Calculated properties

corundum (Al2O3), Zr(Al)-Mg(Al), most favourable atomic arrangement for each defect charge
functional: HSEsol
remark: not checked against measurements
relaxation volume (charge -1, Fermi level at the valence band top): 16.2 Å³
relaxation volume (charge -1, Fermi level at the conduction band bottom): 8.2 Å³

monoclinic HfO2, Zr(Hf)-S(O), most favourable atomic arrangement for each defect charge
functional: r²SCAN
remark: not checked against measurements
relaxation volume (charge +2, Fermi level at the valence band top): 7.2 Å³
relaxation volume (charge +2, Fermi level at the conduction band bottom): 8.9 Å³
slope of the formation energy with tensile biaxial strain in the (001) plane (charge +2, Fermi level at the valence band top): -210 meV/%
slope of the formation energy with tensile strain under uniaxial stress along [100] (charge +2, Fermi level at the valence band top): -10 meV/%